{"compound": "the reaction Zr(CH3)Br3* + H* → ZrBr3* + CH4* on Al-terminated D023-ZrAl3(110)", "method": "rev-vdW-DF2", "remark": "this method puts whole depositions too far uphill", "reaction energy relative to isolated adsorbed species, without coadsorbate interactions [eV]": 0.31}
{"compound": "non-crystalline La₂Si₂O₇", "system": "reaction La-O + HCl → La-Cl + H-O of one molecule with one La-O bond, at one 2.46 Å bond picked as typical, with the attacked La bonded to 6 O, and the leaving O to 1 Si and 2 La at angles of 120° and 132° to the bond", "method": "rev-vdW-DF2 on r2SCAN+rVV10 geometries", "remark": "the same calculation in r2SCAN+rVV10 missed its lab check on reaction energies; a learned potential made the glass; other bonds change too; the search is unsure in glasses with a metal; the molecule falls apart with no barrier", "reaction energy ΔE referenced to the isolated molecule and the bare glass, negative if favorable [eV]": 0.05}
{"compound": "cyclo[C(CH₂CH₃)(SiH₃)CHCHCHCH]* → EtCp* + SiH₃* on Co/Si-terminated CoSi₂(110)", "method": "RPBE//rev-vdW-DF2", "remark": "not checked against measurements", "reaction energy relative to isolated adsorbed species, without coadsorbate interactions [eV]": -0.59}
{"compound": "dissociation of adsorbed CHCHC into adsorbed CHC and CH on the (101) surface of θ-CuAl₂, Al/Cu-terminated", "method": "optB88-vdW//rev-vdW-DF2", "remark": "not checked against measurements", "reaction energy relative to isolated adsorbed species, without coadsorbate interactions [eV]": 0.96}
{"compound": "N₂O* → N₂* + O* step on ruthenium(0001) carrying 3.1 preadsorbed N,N'-dimethylacetamidinate (Me-amd) ligands per nm²", "system": "1.59 nm² cell, Me-amd: N,N'-dimethylacetamidinate", "method": "r2SCAN+rVV10//rev-vdW-DF2", "remark": "not checked against measurements", "reaction energy relative to isolated adsorbed species, without coadsorbate interactions [eV]": -2.98}
{"compound": "surface reaction CH₃C(CH₃)NC(CH₂)NCH(CH₂)CH₂_ads → CH₃C(CH₂)NC(CH₂)NCH(CH₂)CH₂_ads + H_ads on NiSi(010) terminated by both Ni and Si atoms (axis convention b < a < c)", "method": "optB88-vdW//rev-vdW-DF2", "remark": "not checked against measurements", "reaction energy relative to isolated adsorbed species, without coadsorbate interactions [eV]": -0.70}
{"compound": "non-crystalline HfSiO₄", "system": "reaction Si-O + HCl → Si-Cl + H-O of one molecule with one Si-O bond, at one 1.65 Å bond picked as typical, with the attacked Si bonded to 4 O, and the leaving O to 1 Si and 2 Hf at angles of 125° and 137° to the bond", "method": "rev-vdW-DF2 on r2SCAN+rVV10 geometries", "remark": "the same calculation in r2SCAN+rVV10 missed its lab check on reaction energies; a learned potential made the glass; other bonds change too; the search is unsure in glasses with a metal", "reaction energy ΔE referenced to the isolated molecule and the bare glass, negative if favorable [eV]": 0.96}
{"compound": "amorphous SiBCN (hydrogen content 8 at.%, cell composition Si₂₈B₂₄N₅₄C₈H₁₀)", "system": "reaction B-C + CH3OH → B-OCH3 + H-C of one molecule with one B-C bond, at one 1.6 Å bond picked as typical, with the attacked B bonded to 2 N and 1 C, and the leaving C to 4 B at angles of 108°, 118° and 119° to the bond", "method": "rev-vdW-DF2 on r2SCAN+rVV10 geometries", "remark": "the same calculation in r2SCAN+rVV10 missed its lab check on reaction energies; the glass is a bond-switching model; this glass's gap and easiest reactions may be those of defects", "reaction energy ΔE referenced to the isolated molecule and the bare glass, negative if favorable [eV]": 0.99}
{"compound": "CuCl₂(001) facet", "system": "ligand transfer Cl* + Sn(acac)2 → acac* + SnCl(acac), which hands acac to a top Cu atom (originally bonded to 4 Cl), 1.67 nm² cell", "method": "RPBE//r2SCAN+rVV10", "remark": "not checked against measurements; a lower magnetic state may exist; its electronic state is in doubt; the product has a lower form", "ΔE (separated reactants → separated products) [eV]": 1.34}
{"compound": "splitting of adsorbed MoI₃ into adsorbed MoI₂ and one iodine adatom on the silicon-terminated (101̄1) plane of hexagonal MoSi₂", "method": "RPBE//rev-vdW-DF2", "remark": "this method puts whole depositions too far uphill; the surface itself rearranges", "reaction energy relative to isolated adsorbed species, without coadsorbate interactions [eV]": -0.53}
{"compound": "α-cristobalite SiO2(101) with 4.9 single silanols per nm²", "system": "etch step (*O)2(*S)SiF + HF(g) + NH3(g) → (*O)(*S)SiF2 + *OH + NH3(g) (HF breaking the Si-O back bond, with NH3 as the proton's relay; S in place of one of the site's O neighbours), 1.63 nm² cell", "method": "ωB97M-V//r2SCAN+rVV10 with a CCSD(T) cluster correction", "remark": "not checked against measurements", "ΔE (separated reactants → separated products) [eV]": 0.11}
{"compound": "SiBrI₂* → SiBrI* + I* on the Si-terminated Mo₅Si₃(110) surface", "method": "r2SCAN+rVV10//rev-vdW-DF2", "remark": "not checked against measurements", "reaction energy relative to isolated adsorbed species, without coadsorbate interactions [eV]": -1.17}